DFT results

When Cu_Zn in Ag₄Zn (C2/m) (1 in 7) is calculated with DFT-r2SCAN, the DOS within ~0.4 eV of EF is 0.255 states/eV per atom.
When Ga2AlN2As (Pm) is calculated with DFT-PBEsol, the DOS within ~0.4 eV of EF is 0.095 states/eV per atom.
We ran BEEF-vdW on C_B in Hf₄In₂BN (P3̄m1) (1 in 4) and found that its DOS within ~0.4 eV of EF is 0.364 states/eV per atom.
We ran HISS on a neutral Ta-on-W antisite in Ta3W2 (I4/mmm) (25-atom cell) and found that its DOS within ~0.4 eV of EF is 0.745 states/eV per atom.